First-principles data

| Crystal | Symmetry | Case | Method | Remark | Result |
|---|---|---|---|---|---|
| zincblende GaP | F-43m, cubic | arsenic substituting for gallium, charge +2, atom: As with 4 P at 2.35 Å, part of the defect | HSE06 ΔSCF on r²SCAN geometries | such values missed their lab check; metastable, as the same atoms form a lower defect; one k-point can split like atoms by about 0.3 eV | core-level As 3d binding-energy shift (relative to As on Ga's site at charge 0) 2.01 eV |
| Al2O3 on the As-terminated GaAs(001) surface | - | As atom (bonded to 1 As at 2.48 Å, 2 Ga at 2.49 to 2.52 Å and 1 Al at 2.77 Å; 0.0 Å from the defect's centre; 1.0 Å into the GaAs from the interface) at an As dangling bond (backed by two Ga and one Al) (charge +1; 1.0 Å into the GaAs from the interface) in a stack | HSE06 ΔSCF | atoms' shifts narrowly missed their lab check; one small model of the interface | core-level As 3d binding-energy shift (relative to the mean line inside the GaAs without the defect) 0.46 eV |
| Al2O3 on the As-terminated In0.5Ga0.5As(001) surface | - | As atom (bonded to 1 Ga at 2.48 Å, 1 In at 2.69 Å and 1 Al at 2.73 Å; 2.3 Å from the defect's centre; 0.8 Å into the In0.5Ga0.5As from the interface) at an As dangling bond (backed by one Al, one Ga and one In) with added OH (charge -1; spin moment 1 μB; 0.1 Å into the In0.5Ga0.5As from the interface) in a stack | PBEsol ΔSCF on HSE06 geometries | atoms' shifts narrowly missed their lab check; one small model of the interface; the alloy is an ordered stand-in; the mean of any spin-split line; the passivant doesn't stay bonded at the defect; the defect has rebonded away from its first site | core-level As 3d binding-energy shift (relative to the mean line inside the In0.5Ga0.5As without the defect) -0.32 eV |
| 4H-SiC | P63mc, hexagonal | magnesium substituting for silicon complexed with arsenic substituting for silicon, 4H polytype, charge -1, on the Si site with 4 C at 1.88 to 1.89 Å, atom: As with 4 C at 1.85 to 1.94 Å, part of the defect | HSE06 ΔSCF on r²SCAN geometries | such values missed their lab check | core-level As 3d binding-energy shift (relative to As on Si's site at charge +1) -0.97 eV |
| zincblende GaAs | F-43m, cubic | vacancy on the gallium sublattice complexed with magnesium substituting for gallium, charge -2, atom: As with 3 Ga at 2.41 to 2.43 Å, 2.3 Å from the defect | r²SCAN ΔSCF | such values missed their lab check; one k-point can split like atoms by about 0.3 eV | core-level As 3d binding-energy shift (relative to the perfect crystal) -1.18 eV; initial-state part of the As 3d shift (relative to the perfect crystal) -1.16 eV; final-state (screening) part of the As 3d shift (relative to the perfect crystal) -0.02 eV |
| zinc-blende AlAs | F-43m | vacancy of Al next to interstitial H, charge -2, atom: As with 3 Al at 2.40 to 2.41 Å, 2.3 Å from the defect | HSE06 ΔSCF on r²SCAN geometries | such values missed their lab check; one k-point can split like atoms by about 0.3 eV | core-level As 3d binding-energy shift (relative to the perfect crystal) -1.46 eV |